[r²SCAN] CoGe3 (I4_1/acd): shortest Co–Ge bond length = 2.40 Å, first-neighbor distance r(Ge–Ge) = 2.48 Å